Calculated properties

r2SCAN predicts that SiGe (space group F-43m) doped with 8.7×10²⁰ cm⁻³ In occupying 3.7% of the Si sublattice (ordered alloy, periodically repeated neutral dopants, lattice constants fixed at the undoped r2SCAN values, no SOC) (remark: the same calculation in HSE06 missed its lab check) has a m*_opt (holes) of 0.333 m0 and an intraband plasma frequency of 1.90 eV. TASK on r2SCAN+rVV10 geometries gives 2H-MoS2 (P63/mmc) with Ta on 2% of the Mo sites (3.7×10²⁰ cm⁻³) (bulk layered crystal, periodic array of neutral dopants, at the undoped r2SCAN+rVV10 lattice, no spin-orbit coupling) (remark: the same calculation in HSE06 missed its lab check) a m*_opt (holes) of 0.769 m0 and an intraband plasma frequency of 0.813 eV. r2SCAN on r2SCAN+rVV10 geometries gives Nb-substituted 2H-WS2 (P63/mmc, 2% of W replaced, N_Nb = 3.7×10²⁰ cm⁻³) (layered bulk, neutral dopants in a periodic supercell, undoped r2SCAN+rVV10 lattice parameters, without SOC) (remark: the same calculation in HSE06 missed its lab check) a m*_opt (holes) of 0.724 m0 and an intraband plasma frequency of 0.837 eV. LAK on r2SCAN+rVV10 geometries gives As-substituted 2H-WS2 (P63/mmc, 1% of S replaced, N_As = 3.7×10²⁰ cm⁻³) (layered bulk, neutral dopants in a periodic supercell, undoped r2SCAN+rVV10 lattice parameters, without SOC) (remark: the same calculation in HSE06 missed its lab check) a m*_opt (holes) of 0.708 m0 and an intraband plasma frequency of 0.846 eV. LAK on r2SCAN geometries gives Si3Ge (P-4m2) with Ga on 2.08% of the Si sites (7.5×10²⁰ cm⁻³) (ordered alloy, periodic array of neutral dopants, site beside 2 Si and 2 Ge, at the undoped r2SCAN lattice, site symmetry mm2, no spin-orbit coupling) (remark: the same calculation in HSE06 missed its lab check; another form is close in energy, and other methods may prefer it) a m*_opt (holes) of 0.363 m0 and an intraband plasma frequency of 1.69 eV. TASK on r2SCAN geometries gives gallium-doped silicon (Fd-3m) with a substitutional dopant concentration of 3.9×10²⁰ cm⁻³ (0.781 at.%) (periodically doped with neutral impurities, r2SCAN cell parameters from before doping, excluding SOC) (remark: the same calculation in HSE06 missed its lab check) a m*_opt (holes) of 0.323 m0 and an intraband plasma frequency of 1.29 eV. TASK on r2SCAN+rVV10 geometries predicts that 2H-MoS2 (P63/mmc) containing 2.3×10²¹ cm⁻³ substitutional Nb_Mo defects (12.5% of Mo sites) (layered bulk, neutral dopants in a periodic supercell, undoped r2SCAN+rVV10 lattice parameters, without SOC) (remark: the same calculation in HSE06 missed its lab check; the band is ill-defined at some k-points) has a m*_opt (holes) of 0.900 m0 and an intraband plasma frequency of 1.88 eV. TASK on r2SCAN geometries predicts that F-43m 3C-SiC with 0.926% B occupancy of the Si site (4.5×10²⁰ cm⁻³) (periodically doped with neutral impurities, r2SCAN cell parameters from before doping, excluding SOC) (remark: the same calculation in HSE06 missed its lab check) has a m*_opt (holes) of 0.672 m0 and an intraband plasma frequency of 0.959 eV.